Computed values

- K2B2S3O13 (C2): DFT (r2SCAN) volume 13.2 Å³ per atom
- tetragonal CaCu2La2O6 (I4mm): DFT (r2SCAN) ΔHf -2.49 eV atom⁻¹